First-principles data

DFT-r2SCAN predicts that CoVWN4 (Ima2) has a calculated VBM–CBM gap of 0.00 eV. DFT-r2SCAN gives ScTi<sub>15</sub>N<sub>16</sub>S<sub>8</sub> (P3m1) a density ρ of 4.24 g/cm3, a cohesion energy of 5.97 eV per atom and a DOS at E<sub>F</sub> of 0.111 per eV per atom. r2SCAN+rVV10 gives LiMg<sub>2</sub>BiTe (R3m) a density ρ of 4.50 g/cm3, a signed distance to the hull of all other phases (positive above) of 25 meV atom⁻¹ and a cohesion energy of 2.76 eV per atom. DFT-r2SCAN predicts that the (2-1-13) face of Co<sub>3</sub>NiAlSi<sub>3</sub> (R3) (spin-unpolarized) has a surface energy γ of 2.15 J m⁻². DFT-r2SCAN predicts that NaBaTaVO<sub>6</sub> (P4/nmm) has a largest atom-resolved magnetic moment of 0.75 μ_B, a saturation magnetisation μ_0M_s of 0.00 T and a ferromagnetic stabilization energy relative to the lowest competing magnetic order of -4 meV per magnetic atom. HSE06 fit to orders gives CrSe (I4/mmm) (transition: Néel) a mean-field T_N from exchange constants fitted to magnetic orderings in HSE06 of 1891 K, a Weiss temperature θ from exchange constants fitted to HSE06 spin-configuration energies of -2666 K, a width of the magnon spectrum from mapping HSE06 energies of magnetic orders onto a spin model of 275 meV and a spin-wave velocity v<sub>sw</sub> from exchange constants fitted to magnetic orders in HSE06 of 74.5 km s⁻¹. As measured, CrSe (NiAs type, P63/mmc) has a Curie-Weiss temperature of -185 K (polycrystal, magnetic susceptibility). r2SCAN+U gives LiMnCrO<sub>4</sub> (P3<sub>1</sub>21) a ΔE<sub>f</sub> of -2.23 eV per atom. DFT-r2SCAN gives Fe<sub>2</sub>OsAl (Imma) a shear modulus μ of 99 GPa and a modulus of elasticity in tension of 256 GPa.